Calculated properties

hydrogen-terminated silicon (111) with one hydrogen atom on each outermost silicon atom, surface Si atom (bonded to 3 Si, and to Si of the adsorbate; 0.1 Å above the adsorbate-free surface's top heavy atom) beside the adsorbed product of the step Si-H* + SiMe3(NMe2) → Si-SiMe3* + HNMe2, coverage 0.87 per nm² / PBEsol ΔSCF on r2SCAN+rVV10 geometries (remark: its lab check passed, but had no case like this; the product may have lower forms) / Si 2p3/2 core ionization energy (relative to the vacuum level of the surface with no adsorbate, calibrated using one experimental peak): 104.05 eV / ΔBE(Si 2p3/2) vs. the substrate peak: -0.08 eV